DFT results

- gallium substituting for silicon near the interface of amorphous SiO2 on amorphous InGaZnO4, 5.7 Å into the amorphous SiO2 from interface 2, at a site bonded to 4 O: HSE06 (remark: one site in one model; a metastable level; this method missed its lab check) vertical level above valence band of amorphous InGaZnO4 (charge 0 to -1) 2.80 eV, relaxation energy after the vertical transition (charge 0 to -1) 1.88 eV, mass-weighted displacement ΔQ between the charge states (0/-1) 5.3 amu^½ Å